Calculated properties

* TaMoSe₄ (P6̄m2, No. 187): rev-vdW-DF2 (remark: without LO-TO splitting) ω_max(Γ) 331 cm⁻¹
* CdMgF4 (Cmmm): DFT (PBEsol) mean atomic volume 13 Å^3/atom